In$_{2}$MgLa$_{9}$ [P4/mmm] was studied in r2SCAN, where its computed band-gap energy equals 0.00 eV.

Within r2SCAN+U, CeBrCl2 [P21/m] is found to have a computed band-gap energy of 1.94 eV.

HfZr6Zn2 [P-1] was studied in r2SCAN, where its computed band-gap energy equals 0.00 eV.

PuCa$_{3}$Br$_{8}$ [R$\bar{3}$m] was studied in HSE06, where its computed band-gap energy equals 1.64 eV.

Within r2SCAN, Pd$_{7}$MnAs$_{2}$ [I4/mmm] is found to have a computed band-gap energy of 0.00 eV.

FeB$_{12}$H$_{12}$ [P$\bar{1}$] was studied in HSE06, where its computed band-gap energy equals 3.40 eV.

Ga$_{2}$GeO$_{5}$ [Pnnm] was studied in HSE06, where its computed band-gap energy equals 4.48 eV.

Within HSE06, RhK$_{4}$O$_{5}$ [I4] is found to have a computed band-gap energy of 2.12 eV.

TmBi2O4I [P4/mmm] was studied in HSE06 (remark: 4f levels left out), where its computed band-gap energy equals 2.22 eV.

La4Al6O15 [C2/c] was studied in HSE06, where its computed band-gap energy equals 6.13 eV.

Within HSE06, GdTeI [Pmmn] is found to have a computed band-gap energy of 2.12 eV.

Within HSE06, Mo$_{13}$O$_{33}$ [P1] is found to have a computed band-gap energy of 0.59 eV.

TiPbS$_{2}$ [R$\bar{3}$m] was studied in HSE06, where its computed band-gap energy equals 0.00 eV.

Within HSE06, AlFeCuS$_{4}$ [P4$_{1}$22] is found to have a computed band-gap energy of 0.19 eV.

Within HSE06, Mo$_{5}$AlMg$_{3}$NaO$_{20}$ [P$\bar{1}$] is found to have a computed band-gap energy of 5.18 eV.

SnGaZnSb$_{3}$ [Imm2] was studied in GW (G0W0 from HSE06), where its computed band-gap energy equals 0.35 eV.